DFT results

DFT (r2SCAN) gives LaTa3O9 in C2/m an average QTAIM atomic volume of La of 17.0 Å^3, an average QTAIM atomic volume of Ta of 9.1 Å^3 and an average QTAIM atomic volume of O of 14.8 Å^3.
DFT (r2SCAN) predicts that La2Ir3ZnP4 in P-4m2 has an average QTAIM atomic volume of La of 19.6 Å^3, an average QTAIM atomic volume of Ir of 19.4 Å^3, an average QTAIM atomic volume of Zn of 12.4 Å^3 and an average QTAIM atomic volume of P of 15.9 Å^3.
DFT (r2SCAN) predicts that Cs2Rb3F5 in C2/m has an average QTAIM atomic volume of Cs of 36.7 Å^3, an average QTAIM atomic volume of Rb of 26.5 Å^3 and an average QTAIM atomic volume of F of 18.4 Å^3.
DFT (r2SCAN) predicts that Rb2NaCo(CN)6 in P21/c has an average QTAIM atomic volume of Rb of 28.9 Å^3, an average QTAIM atomic volume of Na of 8.8 Å^3, an average QTAIM atomic volume of Co of 7.7 Å^3, an average QTAIM atomic volume of C of 10.6 Å^3 and an average QTAIM atomic volume of N of 23.8 Å^3.
DFT (r2SCAN) gives SrPuN2 in R-3m an average QTAIM atomic volume of Sr of 17.3 Å^3, an average QTAIM atomic volume of Pu of 17.4 Å^3 and an average QTAIM atomic volume of N of 15.7 Å^3.
DFT (r2SCAN) gives PtVS2 in P63/mmc an average QTAIM atomic volume of Pt of 19.9 Å^3, an average QTAIM atomic volume of V of 8.7 Å^3 and an average QTAIM atomic volume of S of 16.7 Å^3.
r²SCAN+rVV10 predicts that HfTi2Se6 in P-31m has an average QTAIM atomic volume of Hf of 12.8 Å^3, an average QTAIM atomic volume of Ti of 9.6 Å^3 and an average QTAIM atomic volume of Se of 29.4 Å^3.
DFT (r2SCAN) gives BaAg4Sn6 in P-6m2 an average QTAIM atomic volume of Ba of 29.5 Å^3, an average QTAIM atomic volume of Ag of 22.0 Å^3 and an average QTAIM atomic volume of Sn of 26.6 Å^3.
r²SCAN+U gives LiTlNpBr5 in C2/c an average QTAIM atomic volume of Li of 4.0 Å^3, an average QTAIM atomic volume of Tl of 35.8 Å^3, an average QTAIM atomic volume of Np of 22.3 Å^3 and an average QTAIM atomic volume of Br of 43.6 Å^3.
DFT (r2SCAN) predicts that Sr4AlIrO8 in P21/c has an average QTAIM atomic volume of Sr of 16.5 Å^3, an average QTAIM atomic volume of Al of 3.5 Å^3, an average QTAIM atomic volume of Ir of 11.1 Å^3 and an average QTAIM atomic volume of O of 14.8 Å^3.
r²SCAN+rVV10 predicts that C10H16ClNO in P21 has an average QTAIM atomic volume of C of 10.2 Å^3, an average QTAIM atomic volume of H of 5.8 Å^3, an average QTAIM atomic volume of O of 15.1 Å^3, an average QTAIM atomic volume of N of 10.2 Å^3 and an average QTAIM atomic volume of Cl of 34.8 Å^3.
DFT (r2SCAN) predicts that MnPdZnGa in F-43m has an average QTAIM atomic volume of Mn of 12.2 Å^3, an average QTAIM atomic volume of Pd of 18.1 Å^3, an average QTAIM atomic volume of Zn of 12.7 Å^3 and an average QTAIM atomic volume of Ga of 14.3 Å^3.
r²SCAN+rVV10 gives TcICl3 in Cc an average QTAIM atomic volume of Tc of 13.4 Å^3, an average QTAIM atomic volume of I of 42.3 Å^3 and an average QTAIM atomic volume of Cl of 28.3 Å^3.
DFT (r2SCAN) gives SrCu3Ga2 in P6/mmm an average QTAIM atomic volume of Sr of 18.1 Å^3, an average QTAIM atomic volume of Cu of 16.9 Å^3 and an average QTAIM atomic volume of Ga of 16.7 Å^3.
DFT (r2SCAN) gives ScHf2Zr4 in R-3m an average QTAIM atomic volume of Sc of 15.9 Å^3, an average QTAIM atomic volume of Hf of 23.9 Å^3 and an average QTAIM atomic volume of Zr of 24.6 Å^3.
DFT (r2SCAN) predicts that Ca2Ni4InSn3 in P-4m2 has an average QTAIM atomic volume of Ca of 14.4 Å^3, an average QTAIM atomic volume of Ni of 17.9 Å^3, an average QTAIM atomic volume of In of 22.1 Å^3 and an average QTAIM atomic volume of Sn of 24.8 Å^3.
r²SCAN+U+rVV10 gives K2TlTiBr6 in P-1 an average QTAIM atomic volume of K of 23.2 Å^3, an average QTAIM atomic volume of Tl of 32.1 Å^3, an average QTAIM atomic volume of Ti of 10.4 Å^3 and an average QTAIM atomic volume of Br of 40.4 Å^3.
DFT (r2SCAN) gives Tb6Ni2Sn in Immm an average QTAIM atomic volume of Tb of 23.3 Å^3, an average QTAIM atomic volume of Ni of 24.4 Å^3 and an average QTAIM atomic volume of Sn of 41.5 Å^3.
DFT (r2SCAN) gives CsZr2(AsO4)3 in R-3c an average QTAIM atomic volume of Cs of 36.2 Å^3, an average QTAIM atomic volume of Zr of 10.1 Å^3, an average QTAIM atomic volume of As of 7.6 Å^3 and an average QTAIM atomic volume of O of 17.4 Å^3.
r²SCAN+rVV10 gives CrBrF6 in P21 an average QTAIM atomic volume of Cr of 7.4 Å^3, an average QTAIM atomic volume of Br of 19.5 Å^3 and an average QTAIM atomic volume of F of 13.9 Å^3.
DFT (r2SCAN) gives LaCu2InGe in P4/nmm an average QTAIM atomic volume of La of 22.2 Å^3, an average QTAIM atomic volume of Cu of 16.2 Å^3, an average QTAIM atomic volume of In of 22.6 Å^3 and an average QTAIM atomic volume of Ge of 20.5 Å^3.
r²SCAN+U predicts that Ba2MnSi2O7 in P42/mnm has an average QTAIM atomic volume of Ba of 24.8 Å^3, an average QTAIM atomic volume of Mn of 12.6 Å^3, an average QTAIM atomic volume of Si of 2.9 Å^3 and an average QTAIM atomic volume of O of 17.0 Å^3.
DFT (r2SCAN) predicts that DyRu2SiC in Cmcm has an average QTAIM atomic volume of Dy of 15.0 Å^3, an average QTAIM atomic volume of Ru of 17.1 Å^3, an average QTAIM atomic volume of Si of 13.2 Å^3 and an average QTAIM atomic volume of C of 11.9 Å^3.
DFT (r2SCAN) gives ZrNiZn4 in Pmma an average QTAIM atomic volume of Zr of 15.3 Å^3, an average QTAIM atomic volume of Ni of 14.2 Å^3 and an average QTAIM atomic volume of Zn of 14.8 Å^3.
DFT (r2SCAN) gives Sc5CoBi2 in Pbam an average QTAIM atomic volume of Sc of 13.7 Å^3, an average QTAIM atomic volume of Co of 33.3 Å^3 and an average QTAIM atomic volume of Bi of 40.9 Å^3.
DFT (r2SCAN) gives SrCuInP2 in C2/m an average QTAIM atomic volume of Sr of 20.0 Å^3, an average QTAIM atomic volume of Cu of 15.7 Å^3, an average QTAIM atomic volume of In of 23.0 Å^3 and an average QTAIM atomic volume of P of 31.3 Å^3.
DFT (r2SCAN) predicts that Ag12InAl3 in P4/mmm has an average QTAIM atomic volume of Ag of 18.2 Å^3, an average QTAIM atomic volume of In of 18.2 Å^3 and an average QTAIM atomic volume of Al of 12.0 Å^3.
DFT (r2SCAN) gives NbAu8 in I4/mmm an average QTAIM atomic volume of Nb of 14.1 Å^3 and an average QTAIM atomic volume of Au of 18.2 Å^3.
DFT (r2SCAN) gives Ca2MgAu4Al3 in P-4m2 an average QTAIM atomic volume of Ca of 14.6 Å^3, an average QTAIM atomic volume of Mg of 6.5 Å^3, an average QTAIM atomic volume of Au of 35.2 Å^3 and an average QTAIM atomic volume of Al of 10.1 Å^3.
r²SCAN+U+rVV10 predicts that MnOF3 in C2/c has an average QTAIM atomic volume of Mn of 8.6 Å^3, an average QTAIM atomic volume of O of 14.5 Å^3 and an average QTAIM atomic volume of F of 14.6 Å^3.
DFT (r2SCAN) gives HfTiInC in P-3m1 an average QTAIM atomic volume of Hf of 14.0 Å^3, an average QTAIM atomic volume of Ti of 10.5 Å^3, an average QTAIM atomic volume of In of 26.8 Å^3 and an average QTAIM atomic volume of C of 14.1 Å^3.
r²SCAN+rVV10 gives Ni2HfSe3 in P21/m an average QTAIM atomic volume of Ni of 12.5 Å^3, an average QTAIM atomic volume of Hf of 13.1 Å^3 and an average QTAIM atomic volume of Se of 27.9 Å^3.